Simulation summary

PBE0-D3(BJ)//ωB97X-D3(BJ) gives the gas-phase dissociative ionization e⁻ + SiMe3(OiPr) → SiMe3⁺ + OiPr + 2 e⁻ (remark: not checked against measurements) a thermochemical threshold Eth(0 K) of 11.06 eV.

r2SCAN-D4//ωB97X-D3(BJ) gives the gas-phase ion-pair process e⁻ + V(OH)3 → V(OH)2⁺ + OH⁻ + e⁻ (remark: not checked against measurements) a thermochemical threshold Eth(0 K) of 10.12 eV.

B2GP-PLYP-D3(BJ)//ωB97X-D3(BJ) gives the gas-phase dissociative ionization e⁻ + MoCp(OH)2 → Mo(OH)2 + Cp⁺ + 2 e⁻ (remark: not checked against measurements; a ground state's spin is unsure) a thermochemical threshold Eth(0 K) of 11.84 eV.

B2GP-PLYP-D3(BJ)//ωB97X-D3(BJ) gives the gas-phase dissociative ionization e⁻ + MoMeCl3 → MoCl3⁺ + CH3 + 2 e⁻ (remark: not checked against measurements) a thermochemical threshold Eth(0 K) of 11.18 eV.

CCSD(T)//ωB97X-D3(BJ) predicts that the gas-phase ion-pair formation e⁻ + PH(tBu) → P(tBu)⁺ (rearranged) + H⁻ + e⁻ (remark: not checked against measurements) has a thermochemical threshold Eth(0 K) of 9.84 eV.

ωB97M-V//ωB97X-D3(BJ) predicts that the gas-phase ion-pair process e⁻ + Si(CF3)Cl → SiCl⁺ + CF3⁻ + e⁻ (remark: not checked against measurements) has a thermochemical threshold Eth(0 K) of 8.33 eV.

ωB97M-V//ωB97X-D3(BJ) predicts that the gas-phase ion-pair formation e⁻ + IrCl2Br → IrClBr⁺ + Cl⁻ + e⁻ (remark: not checked against measurements; a ground state's spin is unsure) has a thermochemical threshold Eth(0 K) of 8.73 eV.

r2SCAN-D4//ωB97X-D3(BJ) predicts that the gas-phase ion-pair formation e⁻ + SiCl2(SH) → SiCl(SH)⁺ + Cl⁻ + e⁻ (remark: not checked against measurements) has a thermochemical threshold Eth(0 K) of 8.35 eV.

r2SCAN-D4//ωB97X-D3(BJ) gives the gas-phase dissociative ionization e⁻ + SnCl2(PMe3) → SnCl2 + PMe3⁺ + 2 e⁻ (remark: not checked against measurements) a thermochemical threshold Eth(0 K) of 8.68 eV.

r2SCAN-D4//ωB97X-D3(BJ) gives the gas-phase dissociative electron attachment e⁻ + ReO2F → ReOF + O⁻ (remark: not checked against measurements) a thermochemical threshold Eth(0 K) of 5.65 eV.

r2SCAN-D4//ωB97X-D3(BJ) gives the gas-phase dissociative electron attachment e⁻ + HfCl(NMe2)3 → HfCl(NMe2)2 + NMe2⁻ (remark: not checked against measurements) a thermochemical threshold Eth(0 K) of 3.56 eV.

r2SCAN-D4//ωB97X-D3(BJ) gives the gas-phase dissociative ionization e⁻ + Mo(CO)2(CNMe) → Mo(CO)(CNMe) + CO⁺ + 2 e⁻ (CNMe: methyl isocyanide) (remark: not checked against measurements; a ground state's spin is unsure) a thermochemical threshold Eth(0 K) of 16.56 eV.

r2SCAN-D4//ωB97X-D3(BJ) predicts that electron-induced dipolar dissociation (DD) of an isolated ScH molecule into Sc⁺ and H⁻ (remark: not checked against measurements; a ground state's spin is unsure; an electronic state is unsure) has a thermochemical threshold Eth(0 K) of 8.01 eV.

PBE0-D3(BJ)//ωB97X-D3(BJ) predicts that dissociative electron attachment to gas-phase RuBr4 yielding Br⁻ and RuBr3 (remark: not checked against measurements) has a thermochemical threshold Eth(0 K) of -1.21 eV.

CCSD(T)//ωB97X-D3(BJ) gives dissociative electron attachment to gas-phase WF5 yielding F⁻ and WF4 (remark: not checked against measurements) a thermochemical threshold Eth(0 K) of 1.20 eV.

r2SCAN-D4//ωB97X-D3(BJ) gives SiH2⁻ formation through loss of neutral SiH3 in DEA to gaseous Si2H5 (remark: not checked against measurements) a thermochemical threshold Eth(0 K) of 1.27 eV.

PBE0-D3(BJ)//ωB97X-D3(BJ) predicts that the process SFBr(g) + e⁻ → SF(g) + Br⁺(g) + 2e⁻ (remark: not checked against measurements) has a thermochemical threshold Eth(0 K) of 14.10 eV.

B2GP-PLYP-D3(BJ)//ωB97X-D3(BJ) gives the gas-phase DEA reaction BCl(PH3) + e⁻ → B(PH3)⁻ + Cl (remark: not checked against measurements; a ground state's spin is unsure; the neutral has a lower form) a thermochemical threshold Eth(0 K) of 4.07 eV.

B2GP-PLYP-D3(BJ)//ωB97X-D3(BJ) predicts that the gas-phase dissociative electron attachment e⁻ + Ir(EtCp)(CO) → Ir(CO)⁻ + EtCp (remark: not checked against measurements; a ground state's spin is unsure) has a thermochemical threshold Eth(0 K) of 1.84 eV.

r2SCAN-D4//ωB97X-D3(BJ) predicts that AlCl2⁻ formation through loss of neutral NCO in DEA to gaseous AlCl2(NCO) (remark: not checked against measurements) has a thermochemical threshold Eth(0 K) of 2.90 eV.

PBE0-D3(BJ)//ωB97X-D3(BJ) predicts that the gas-phase dissociative electron attachment e⁻ + ZnH(OEt) → Zn(OEt)⁻ + H (remark: not checked against measurements) has a thermochemical threshold Eth(0 K) of 1.68 eV.

B2GP-PLYP-D3(BJ)//ωB97X-D3(BJ) gives the process CCl3I(g) + e⁻ → CCl3(g) + I⁺(g) + 2e⁻ (remark: this method's mean absolute error is over its lab check's limit) a thermochemical threshold Eth(0 K) of 11.87 eV.

ωB97M-V//ωB97X-D3(BJ) predicts that the gas-phase dissociative electron attachment e⁻ + guan → (CH3)2NCNCH(CH3)2 + NiPr⁻ (parent molecule: the neutral radical of the N,N'-diisopropyl-2-dimethylamidoguanidinato ligand) (remark: not checked against measurements) has a thermochemical threshold Eth(0 K) of 3.06 eV.

PBE0-D3(BJ)//ωB97X-D3(BJ) predicts that the Br⁻ + CClBr⁺ ion-pair channel of gas-phase CClBr2 under electron impact (remark: not checked against measurements) has a thermochemical threshold Eth(0 K) of 8.02 eV.

ωB97M-V//ωB97X-D3(BJ) gives I-atom loss on electron ionization of gaseous TiCl3I (products: TiCl3⁺ + I + 2 e⁻) (remark: not checked against measurements) a thermochemical threshold Eth(0 K) of 11.20 eV.

B2GP-PLYP-D3(BJ)//ωB97X-D3(BJ) gives the process GaHFCl(g) + e⁻ → GaFCl(g) + H⁺(g) + 2e⁻ (remark: not checked against measurements) a thermochemical threshold Eth(0 K) of 16.84 eV.

B2GP-PLYP-D3(BJ)//ωB97X-D3(BJ) gives the gas-phase DEA channel PO(OH) + e⁻ → PO + OH⁻ (remark: not checked against measurements) a thermochemical threshold Eth(0 K) of 2.93 eV.

PBE0-D3(BJ)//ωB97X-D3(BJ) predicts that the gas-phase dissociative ionization e⁻ + Ir(C5Me5)(CO) → Ir(CO)⁺ + C5Me5 + 2 e⁻ (remark: not checked against measurements; a ground state's spin is unsure) has a thermochemical threshold Eth(0 K) of 11.87 eV.

PBE0-D3(BJ)//ωB97X-D3(BJ) predicts that the gas-phase ion-pair formation e⁻ + GeCl2(NMe2) → GeCl(NMe2)⁺ + Cl⁻ + e⁻ (remark: not checked against measurements) has a thermochemical threshold Eth(0 K) of 6.83 eV.

PBE0-D3(BJ)//ωB97X-D3(BJ) gives the gas-phase DEA reaction TiFCl + e⁻ → TiCl⁻ + F (remark: not checked against measurements) a thermochemical threshold Eth(0 K) of 5.26 eV.

r2SCAN-D4//ωB97X-D3(BJ) predicts that the gas-phase dissociative ionization e⁻ + GaMe2(NC4H8) → GaMe(NC4H8) + CH3⁺ + 2 e⁻ (ligand: pyrrolidino) (remark: not checked against measurements) has a thermochemical threshold Eth(0 K) of 13.18 eV.

ωB97M-V//ωB97X-D3(BJ) predicts that the gas-phase dissociative electron attachment e⁻ + SiBr(OMe)2 → Si(OMe)2 + Br⁻ (remark: not checked against measurements) has a thermochemical threshold Eth(0 K) of -1.39 eV.